| crystal | space group | case | experiment | theory | remark | result |
|---|---|---|---|---|---|---|
| CrLi2Se4Ti | P2/m | - | - | PBEsol+DMFT | - | long-time d-shell moment in the paramagnet (maximum over sites) 3.510 μ_B; largest instantaneous d-shell magnetic moment 3.690 μ_B |
| A-type O3Y2 | - | - | O3Y2 (Ia-3): bulk modulus 145 GPa | r²SCAN | - | compression modulus 153 GPa |
| Ni2S3Se3Te | P-31m | 2 + 2 superlattice | - | r²SCAN | doubtful: it includes the strain energy of another functional's geometry | formation energy from the elements -0.08 eV atom⁻¹ |
| BCrMo | P4/mbm | 1 + 1 superlattice | - | HSE06 | - | mean atomic volume 10.5 Å³ per atom |
| Cu3Ni3Sn2 | P-6m2 | 1 + 1 superlattice | - | PBEsol | - | DOS near EF (about ±0.4 eV) 0.534 states/eV per atom |
| Cs2PtH2 | I4/mmm | - | - | r²SCAN | - | formation energy from the elements -0.39 eV atom⁻¹ |
| CaGa4La | F-43m | - | - | rev-vdW-DF2 | - | DOS near EF (about ±0.4 eV) 0.549 states/eV per atom |
| AgAu | R-3m | - | - | PBEsol | - | DOS near EF (about ±0.4 eV) 0.273 states/eV per atom |
| AgHf2MgPd2Zr2 | P4mm | 1 + 1 superlattice | - | LDA | - | DOS near EF (about ±0.4 eV) 0.550 states/eV per atom |
| ZrMoSe4 | Cm | - | - | r²SCAN+D3(BJ) | - | average distance from Mo to its 6 nearest neighbors 2.563 Å |
| Ag2ScAlO4 | P2/m | 1 + 1 superlattice | - | PBEsol | - | mean atomic volume 12.2 Å³ per atom |
| Hg2SSe2Zn | Cmc21 | - | - | LDA | doubtful: it includes the strain energy of another functional's geometry | formation energy from the elements -0.39 eV atom⁻¹ |